Within r²SCAN molecular dynamics, the Ga primary knock-on atom (PKA) in ordered In0.5Ga0.5As (CuAu-ordered zinc blende structure, bonded to 4 As, 144-atom cell at 0 K) (remark: not checked against measurements) is found to have an average displacement threshold energy for creating any lasting defect, over 6 random directions of 15.7 eV, a minimum displacement threshold energy over 10 directions tested, for any lasting defect of 7.24 eV, an average Ed for Frenkel-pair formation, not necessarily of the PKA, over 6 random directions of 17.8 eV and a lowest threshold displacement energy for a Frenkel pair, not necessarily of the struck atom, of 10 directions tried of 7.24 eV.